- Ni substituting for Sc at the Σ5 (210)[001] symmetric tilt grain boundary in L12 Al3Sc, substituting on the most open Sc site, one solute atom per 1.12 nm²: r2SCAN (remark: not checked against measurements; the solute relaxes over 1 Å off that site) energy of the segregated solute minus that of the solute on a substitutional site in bulk Al3Sc -0.79 eV